DFT results

Within r2SCAN meta-GGA, VCrB2 (space group Amm2, #38) is found to have an interband contribution to ε2 at 3 eV of 16 and an interband contribution to ε2 at 5 eV of 11. Pd2MnIn (space group P4/mmm, #123) was studied in r2SCAN meta-GGA, where its interband contribution to ε2 at 0.5 eV equals 75, its interband contribution to ε2 at 0.75 eV equals 40, its interband contribution to ε2 at 1 eV equals 18, its interband contribution to ε2 at 1.25 eV equals 12, its interband contribution to ε2 at 1.5 eV equals 8.7 and its interband contribution to ε2 at 2 eV equals 10. Eu2NH (space group R-3m, #166) was studied in r2SCAN meta-GGA, where its interband contribution to ε2 at 0.5 eV equals 21, its interband contribution to ε2 at 0.75 eV equals 13, its interband contribution to ε2 at 1 eV equals 8.0, its interband contribution to ε2 at 1.25 eV equals 7.8, its interband contribution to ε2 at 1.5 eV equals 6.7 and its interband contribution to ε2 at 2 eV equals 1.8. Pd6Cu2Ag (space group P-6m2, #187) was studied in r2SCAN meta-GGA, where its interband contribution to ε2 at 0.5 eV equals 53, its interband contribution to ε2 at 0.75 eV equals 37, its interband contribution to ε2 at 1 eV equals 30, its interband contribution to ε2 at 1.25 eV equals 24, its interband contribution to ε2 at 1.5 eV equals 21 and its interband contribution to ε2 at 2 eV equals 16. CaNi4Ga6 (space group P-6m2, #187) was studied in r2SCAN meta-GGA, where its interband contribution to ε2 at 3 eV equals 11 and its interband contribution to ε2 at 5 eV equals 8.4. ScNiZn2 (space group Cmcm, #63) was studied in r2SCAN meta-GGA, where its interband contribution to ε2 at 3 eV equals 12 and its interband contribution to ε2 at 5 eV equals 6.4. NiCuAu6 (space group I4/mmm, #139) was studied in r2SCAN meta-GGA, where its interband contribution to ε2 at 3 eV equals 7.6 and its interband contribution to ε2 at 5 eV equals 5.4. Within r2SCAN meta-GGA, MoCrNiIr (space group Pmmm, #47) is found to have an interband contribution to ε2 at 3 eV of 28 and an interband contribution to ε2 at 5 eV of 8.8. Cu2AgZn (space group Pmmn) was studied in r2SCAN meta-GGA, where its interband contribution to ε2 at 3 eV equals 4.9 and its interband contribution to ε2 at 5 eV equals 4.2. Sr3Rh7Sn2 (space group R-3m, #166) was studied in r2SCAN meta-GGA, where its interband contribution to ε2 at 0.5 eV equals 76, its interband contribution to ε2 at 0.75 eV equals 56, its interband contribution to ε2 at 1 eV equals 48, its interband contribution to ε2 at 1.25 eV equals 47, its interband contribution to ε2 at 1.5 eV equals 32 and its interband contribution to ε2 at 2 eV equals 19. Within r2SCAN meta-GGA, Y2ScZrAs4 (space group P2/m, #10) is found to have an interband contribution to ε2 at 0.5 eV of 1.9, an interband contribution to ε2 at 0.75 eV of 3.6, an interband contribution to ε2 at 1 eV of 4.8, an interband contribution to ε2 at 1.25 eV of 6.5, an interband contribution to ε2 at 1.5 eV of 7.5 and an interband contribution to ε2 at 2 eV of 9.9. Within r2SCAN meta-GGA, TaMoIr6 (space group P4/mmm, #123) is found to have an interband contribution to ε2 at 0.5 eV of 24, an interband contribution to ε2 at 0.75 eV of 44, an interband contribution to ε2 at 1 eV of 47, an interband contribution to ε2 at 1.25 eV of 51, an interband contribution to ε2 at 1.5 eV of 44 and an interband contribution to ε2 at 2 eV of 41. Mg2NbPd9 (space group P4/mmm) was studied in r2SCAN meta-GGA, where its interband contribution to ε2 at 0.5 eV equals 48, its interband contribution to ε2 at 0.75 eV equals 38, its interband contribution to ε2 at 1 eV equals 29, its interband contribution to ε2 at 1.25 eV equals 29, its interband contribution to ε2 at 1.5 eV equals 38 and its interband contribution to ε2 at 2 eV equals 33. Within r2SCAN meta-GGA, RhCu2Zn3 (space group Cmmm, #65) is found to have an interband contribution to ε2 at 0.5 eV of 98, an interband contribution to ε2 at 0.75 eV of 48, an interband contribution to ε2 at 1 eV of 32, an interband contribution to ε2 at 1.25 eV of 24, an interband contribution to ε2 at 1.5 eV of 22 and an interband contribution to ε2 at 2 eV of 12. KAu4In2 (space group I4/mcm, #140) was studied in r2SCAN meta-GGA, where its interband contribution to ε2 at 3 eV equals 8.0 and its interband contribution to ε2 at 5 eV equals 3.6. La2Au4InGe3 (space group P-4m2, #115) was studied in r2SCAN meta-GGA, where its interband contribution to ε2 at 3 eV equals 14 and its interband contribution to ε2 at 5 eV equals 7.3. Pd2Ag5Au4 (space group P2/m, #10) was studied in r2SCAN meta-GGA, where its interband contribution to ε2 at 3 eV equals 7.4 and its interband contribution to ε2 at 5 eV equals 4.4. Ca3Cu2Zn9 (space group Immm, #71) was studied in r2SCAN meta-GGA, where its interband contribution to ε2 at 3 eV equals 7.8 and its interband contribution to ε2 at 5 eV equals 4.6. Ru2SbTe3 (space group Pm) was studied in r2SCAN meta-GGA, where its interband contribution to ε2 at 3 eV equals 22 and its interband contribution to ε2 at 5 eV equals 11. ScCuAl4 (space group Cmcm, #63) was studied in r2SCAN meta-GGA, where its interband contribution to ε2 at 0.5 eV equals 73, its interband contribution to ε2 at 0.75 eV equals 57, its interband contribution to ε2 at 1 eV equals 53, its interband contribution to ε2 at 1.25 eV equals 39, its interband contribution to ε2 at 1.5 eV equals 32 and its interband contribution to ε2 at 2 eV equals 32. CaAg2Au9 (space group R-3m, #166) was studied in r2SCAN meta-GGA, where its interband contribution to ε2 at 3 eV equals 8.4 and its interband contribution to ε2 at 5 eV equals 4.4. Pd5Ag2Sn (space group I4/mmm, #139) was studied in r2SCAN meta-GGA, where its interband contribution to ε2 at 3 eV equals 10 and its interband contribution to ε2 at 5 eV equals 5.3. Ti2CrNiIr2Al2 (space group P-4m2, #115) was studied in r2SCAN meta-GGA, where its interband contribution to ε2 at 3 eV equals 17 and its interband contribution to ε2 at 5 eV equals 11. Within r2SCAN meta-GGA, La2Pd3 (space group Cmce, #64) is found to have an interband contribution to ε2 at 0.5 eV of 53, an interband contribution to ε2 at 0.75 eV of 49, an interband contribution to ε2 at 1 eV of 28, an interband contribution to ε2 at 1.25 eV of 20, an interband contribution to ε2 at 1.5 eV of 20 and an interband contribution to ε2 at 2 eV of 17. Within r2SCAN meta-GGA, NaTl-type LiZn (space group Fd-3m, #227) is found to have an interband contribution to ε2 at 3 eV of 1.1 and an interband contribution to ε2 at 5 eV of 4.3. Hf3NiPt2GaAl2 (space group Amm2, #38) was studied in r2SCAN meta-GGA, where its interband contribution to ε2 at 0.5 eV equals 4.1, its interband contribution to ε2 at 0.75 eV equals 9.8, its interband contribution to ε2 at 1 eV equals 36, its interband contribution to ε2 at 1.25 eV equals 37, its interband contribution to ε2 at 1.5 eV equals 27 and its interband contribution to ε2 at 2 eV equals 26. Rh2NiAl (space group P4/mmm, #123) was studied in r2SCAN meta-GGA, where its interband contribution to ε2 at 0.5 eV equals 66, its interband contribution to ε2 at 0.75 eV equals 73, its interband contribution to ε2 at 1 eV equals 57, its interband contribution to ε2 at 1.25 eV equals 39, its interband contribution to ε2 at 1.5 eV equals 33 and its interband contribution to ε2 at 2 eV equals 26. Sc2CoAl8 (space group P4/mmm) was studied in r2SCAN meta-GGA, where its interband contribution to ε2 at 0.5 eV equals 30, its interband contribution to ε2 at 0.75 eV equals 24, its interband contribution to ε2 at 1 eV equals 28, its interband contribution to ε2 at 1.25 eV equals 31, its interband contribution to ε2 at 1.5 eV equals 23 and its interband contribution to ε2 at 2 eV equals 26. Within r2SCAN meta-GGA, LaMg5Ag2 (space group Immm, #71) is found to have an interband contribution to ε2 at 3 eV of 8.3 and an interband contribution to ε2 at 5 eV of 2.1. BaSrPd (space group Imma, #74) was studied in r2SCAN meta-GGA, where its interband contribution to ε2 at 3 eV equals 4.7 and its interband contribution to ε2 at 5 eV equals 2.2. Pt9Ga2Sn (space group P4/mmm, #123) was studied in r2SCAN meta-GGA, where its interband contribution to ε2 at 0.5 eV equals 17, its interband contribution to ε2 at 0.75 eV equals 18, its interband contribution to ε2 at 1 eV equals 27, its interband contribution to ε2 at 1.25 eV equals 30, its interband contribution to ε2 at 1.5 eV equals 32 and its interband contribution to ε2 at 2 eV equals 48. Y8NSe3S4 (space group R-3m) was studied in r2SCAN meta-GGA, where its interband contribution to ε2 at 0.5 eV equals 66, its interband contribution to ε2 at 0.75 eV equals 38, its interband contribution to ε2 at 1 eV equals 27, its interband contribution to ε2 at 1.25 eV equals 18, its interband contribution to ε2 at 1.5 eV equals 10 and its interband contribution to ε2 at 2 eV equals 5.7.